Computed values

Task: estimate the PBEsol on HSE06 geometries result for a substitutional Pt dopant neighboring a substitutional S dopant (PtSi–SSi) in diamond cubic Si (Fd-3m) (charge -1, spin 1/2, about Cs symmetry, nucleus: Si with 1 Pt at 2.35 Å and 3 Si at 2.35 to 2.37 Å, 2.35 Å from the atom with the most spin, mean of 2 alike) (remark: this charge is never the stable one; the isotropic part lacks core polarization).
Answer: ²⁹Si isotropic hyperfine coupling constant -78.5 MHz and silicon-29 dipolar hyperfine coupling constant (A∥ − A_iso)/2 -10.4 MHz

Q: What does r2SCAN on HSE06 geometries give for antisite C on the Si sublattice neighboring C-site Cl (CSi–ClC) in 4H-SiC (4H polytype, charge +2, spin 1/2, on the hexagonal site of Si and the quasi-cubic site of C, about Cs symmetry, nucleus: Si with 4 C at 1.87 to 1.92 Å, 2.8 Å from the atom with the most spin, mean of 2 alike) (remark: the isotropic part lacks core polarization)?
A: The ²⁹Si isotropic hyperfine coupling constant is -19.4 MHz and the silicon-29 dipolar hyperfine coupling constant (A∥ − A_iso)/2 is -1.59 MHz.

Task: estimate the HSE06 result for Si-site Cr (CrSi) in Si2N2O (Cmc21) (charge -2, spin 2, about C1 symmetry, nucleus: Si with 1 O at 1.65 Å and 3 N at 1.65 to 1.76 Å, 3.22 Å from the atom with the most spin) (remark: the isotropic part lacks core polarization).
Answer: ²⁹Si isotropic hyperfine coupling constant -6.20 MHz and silicon-29 dipolar hyperfine coupling constant (A∥ − A_iso)/2 -0.54 MHz

Q: What does HSE06 give for Si-site Tc (TcSi) in β-Si3N4 (charge 0, spin 1/2, about Cs symmetry, nucleus: Si with 4 N at 1.71 to 1.75 Å, 3.27 Å from the atom with the most spin, mean of 2 alike) (remark: the isotropic part lacks core polarization)?
A: The ²⁹Si isotropic hyperfine coupling constant is -23.0 MHz and the silicon-29 dipolar hyperfine coupling constant (A∥ − A_iso)/2 is -1.72 MHz.